Computed values

compound, space group, case, functional, remark, maximum local spin moment [μ_B]
orthorhombic CaIrO3(110) slab, Cmcm, 6.0 Å film, r2SCAN meta-GGA, doubtful, 0.372
pseudobrookite MgTi2O5, -, "Ir incorporated on the Mg sublattice (IrMg), 1 in 6", r2SCAN meta-GGA, -, 0.079